HSE06 hybrid DFT run on cristobalite-like GeSe2 [I-42d], Sn on Ge's site finished: nearest-neighbour distance d_NN of Sn (neighbour: Se), charge 0 = 2.53 Å, distance of the Sn atom from the lattice site, charge 0 = 0.01 Å, nearest-neighbour distance d_NN of Sn (neighbour: Se), charge -2 = 2.69 Å, distance of the Sn atom from the lattice site, charge -2 = 0.56 Å